Computed values

Calculations on an O vacancy with added 2 H near the interface of orthorhombic Hf0.5Zr0.5O2(100) on amorphous Al2O3 (0.0 Å into the amorphous Al2O3 from interface 1) with r2SCAN (remark: one site in one model; shallow levels aren't counted; the passivant doesn't stay bonded at the defect; a nearby site is lower; a lower state of another sort isn't counted; its depth differs with its charge) yield a stable charge state (EF at VBM of orthorhombic Hf₀.₅Zr₀.₅O₂) of 4 e and a lowest-formation-energy charge state at the CBM of orthorhombic Hf₀.₅Zr₀.₅O₂ of 0.00 e.

With HSE06, we obtain for substitutional Zr on the Si site paired with interstitial O in α-quartz silicon dioxide [P3₂21] (charge -1, spin 1/2, about C1 symmetry, nucleus: Zr with 5 O at 1.95 to 2.06 Å, part of the defect, 2.06 Å from the atom with the most spin) (remark: the isotropic part lacks core polarization) an axial hyperfine parameter b of ⁹¹Zr (defined by A∥ = a + 2b) of 0.91 MHz.

Calculations on HCOO on CO/Ru(0001) at a precoverage of 5.9 CO/nm² (periodic surface cell of 1.02 square nanometres) with rev-vdW-DF2 yield a q_Bader(ads) of -0.54 e, a Δφ on adsorption of -0.23 eV and a highest harmonic vibrational frequency of the adsorbate of 2978 cm^-1.

Calculations on an O atom (bonded to 2 In and 1 Ga; 3.48 Å from the defect) at an O vacancy holding one H (charge +1; as H on metal; the missing O was bonded to 4 In; nearest metals In at 2.0 Å, In at 2.2 Å, In at 2.4 Å, In at 2.6 Å and In at 3.3 Å) in a-InGaO (In:Ga = 3:1) with HSE06 on r²SCAN geometries (remark: such values missed their lab check; a learned potential made the glass) yield a C_Q(¹⁷O) of 5.65 MHz.

Calculations on substitutional Nb on the Mo site in moly disilicide (MoSi₂) [I4/mmm] with RPBE on r²SCAN geometries (remark: not checked against measurements; may not be converged with the cell's size) yield a solution energy of Nb relative to bulk Nb and bulk Mo of 0.11 eV.

With r²SCAN with a full core hole, we obtain for an O atom (neighbours Ga at 1.98 Å (which has 5 O), In at 2.11 Å (5 O), In at 2.20 Å (6 O), In at 2.32 Å (6 O)) in amorphous In-Ga-Zn-O (In:Ga:Zn = 2:1:1) (no defects, quench #8, broadening = 1 eV, energy calibrated to expt. ZnO peak) (remark: such values missed their lab check; a learned potential made the glass) an oxygen K-edge XAS onset (0.25 Mb cross-section threshold) of 531.86 eV, a spectral centroid Ec of the oxygen K-edge absorption in the range 528 to 548 eV of 538.60 eV, an energy of the 1st of 2 peaks in the oxygen K-edge X-ray absorption spectrum of 533.4 eV and an O K-edge absorption peak energy (2nd of 2 peaks) of 539.3 eV.

With PBEsol, we obtain for the band of the C-H stretch of CH3 bonded to N (the 5th highest in wavenumber of 6 such; one mode per cell) at the reacting site after the step Hf(NMe2)4 → Hf(NMe2)3* + NMe2* on bare AlN(10-10) (0.9 nm² cell) (remark: not checked against measurements; the product may have lower forms; rough, from few k-points) an IIR per cell (in-plane, x + y) of 17 km/mol.

Calculations on the reaction NbI5* → NbI4* + I* on Si-terminated NbSi2(10-12) precovered with 7.8 Cl per nm² (1.53 nm² cell) with RPBE//rev-vdW-DF2 (remark: the surface itself rearranges; the layer rearranges into a lower form than its reference; an adsorbed state may be short-lived; it may split as it lands; the layer has a lower arrangement that the search missed; counts from the reactant's rearranged layer; the top may be too high, as its layer is in a higher form than the reactant's; no saddle, as the path falls straight to the products; the reactant is unbound in this method, so this means little) yield a forward barrier on the proposed reaction coordinate, measured from the adsorbed reactant of 0.37 eV.

With HSE06 on r²SCAN geometries, we obtain for an O atom (bonded to 3 Ga; 3.46 Å from the defect) (the lower in coupling of 2 such) at interstitial H (charge +1; as a hydroxyl; nearest metals Ga at 2.4 Å, Ga at 2.4 Å, Ga at 2.5 Å, Ga at 2.5 Å and Ga at 2.6 Å) in amorphous Ga2O3 (remark: such values missed their lab check; a learned potential made the glass) a C_Q(¹⁷O) of 5.10 MHz.

With r²SCAN on r²SCAN+rVV10 geometries, we obtain for an O atom (bonded to H and O) of intact adsorbed H2O2 on F-terminated m-HfO₂(1̄11) (18.3 F nm⁻²) (coverage = 0.76/nm2) (remark: the surface is metastable, as it has a lower form; a bond of the surface opens; less sure, as electrons probably drifted into a level that the hole pulls down) a Bader charge of O with the core hole (hole charge included) of -0.34 e and a ΔN_Bader of the adsorbate (core-hole state minus ground state, overestimates charge transfer) of 0.21.

Calculations on an O atom (bonded to 2 In and 2 Zn; 2.99 Å from the defect) at interstitial H (charge +1; as a hydroxyl; nearest metals Zn at 2.3 Å, Zn at 2.4 Å, Zn at 2.5 Å, Zn at 2.6 Å and Zn at 3.1 Å) in a-InZnO (In:Zn = 1:5) with r2SCAN (remark: not checked against measurements; a learned potential made the glass; without the cell's charged background, about 0.2 eV higher per unit of positive charge; with the core hole its sign may differ) yield an initial-state ΔBE(O 1s) vs. the O mean in the defect-free film of 0.15 eV and a change in the atom's initial-state O 1s binding energy on introducing the defect of -0.04 eV.

With HSE06 on r²SCAN geometries, we obtain for a Ga atom (bonded to 5 O and 1 H; to 6 O without the defect; 2.11 Å from the defect) at an O vacancy holding one H (charge +1; as H on metal; the missing O was bonded to 1 In and 3 Ga; nearest metals Ga at 1.9 Å, Ga at 2.1 Å, Ga at 2.5 Å, In at 2.5 Å and Ga at 3.2 Å) in amorphous In-Ga-Zn-O (In:Ga:Zn = 1:4:1) (remark: such values missed their lab check; a learned potential made the glass) a ⁷¹Ga quadrupole coupling constant (C_Q) of -15.4 MHz.

With RPBE//rev-vdW-DF2, we obtain for the reaction Al(CH3)3* + MoCl5* → Al(CH3)3Cl* + MoCl4* on Mo(111) (remark: this method puts whole depositions too far uphill) a ΔEr (each adsorbed species calculated separately) of 0.75 eV.

With PBEsol with a finer k-mesh on r²SCAN+rVV10 geometries, we obtain for (0001)-oriented wurtzite Al₀.₆₇Sc₀.₃₃N between short-circuited titanium-terminated TiN(111) electrodes (8 cation planes thick, ordered alloy with zigzag chains of the rarer cation, rock-salt TiN strained to fit the film, single domain, with 1/3 O added for each outermost cation at its top interface, polarized away from the top interface) (remark: the same calculation in HSE06 missed its lab check; the electrode is strained by up to 5.6%; an interface reacted; sensitive to spin; carriers spilled into the film in r2SCAN+rVV10, so barriers and fields reflect a pinned band edge, not the interface) an n-type SBH (polarization away from the interface) of -0.31 eV, an EC − EF at the interface that the polarisation points towards of 1.56 eV, a Schottky barrier for holes ΦBp (P away from the contact) of 3.27 eV and a depth of the valence-band maximum below the electrode Fermi level (P toward the interface) of 1.40 eV.

Calculations on Mg on Hf's site next to Ta on Hf's site in HfZrO4 [Pc] (polar orthorhombic phase, Hf and Zr in alternate (001) planes, charge -2, spin 1/2, about C1 symmetry, nucleus: Ta with 7 O at 2.01 to 2.31 Å, part of the defect and with the most spin) with HSE06 (remark: transition-metal guests' couplings missed their lab check; much of the isotropic part may be the PAW potential's error; the PAW potential made test molecules' isotropic parts too large; the orbital term is left out, and may be large; the isotropic part lacks core polarization; in a test radical the isotropic part was over 25% off the all-electron value) yield an A(¹⁸¹Ta) principal component (smallest in magnitude) of -362 MHz, a ¹⁸¹Ta hyperfine matrix eigenvalue with the middle absolute value of -415 MHz and a tantalum-181 principal hyperfine parameter of greatest magnitude of -614 MHz.

Calculations on Be on Ga's site next to a vacancy of Ga in zinc-blende GaAs [F-43m] (net spin 3 μB at charge -1 and 2 μB at charge -2, in a metastable form at charge -1) with HISS (remark: the spin is unsure; the pair isn't bound at some charges) yield a mass-weighted structural difference ΔQ = (Σ mi ΔR_i²)^½ between charge states -1 and -2 of 3.81 amu^½ Å and a largest atomic displacement between the -1 and -2 charge states of 0.18 angstrom.